First-principles data

crystal; symmetry; theory; remark; E_mix (ref. YPtAg and ScPtAg, both Cmcm) [meV/atom]
Ag2Pt2ScY; Pm; PET-MAD-S 1.6 (machine-learned potential); doubtful; 23.07